DFT results

We ran PBEsol on LaZn4Ga in P-6m2 and found that its V/N is 17.8 Å³/atom.

When tetragonal Mn₂GaAl in I4/mmm is calculated with r2SCAN, the V/N is 14.0 Å³/atom.